CrSn₂ (No. 180) was studied in AM05, where its net magnetic moment μ equals 1.16 μB per atom.